Simulation summary

We ran r²SCAN+rVV10 on Bi2 Ge1 Se5 Sn1 (space group R3m, rhombohedral) and found that its lowest optical phonon at the zone centre (negative if imaginary) is 23.38 cm⁻¹.

We ran PBEsol on KLa2NbO6 (space group C2/m) (+3% biaxial strain in the (010) plane) and found that its lowest optical phonon at the zone centre (negative if imaginary) is 83.66 cm⁻¹.